{"compound": "monoclinic CuPdTe3", "space_group": "C2/m", "method": "r²SCAN+rVV10", "ΔHf [eV per atom]": -0.1}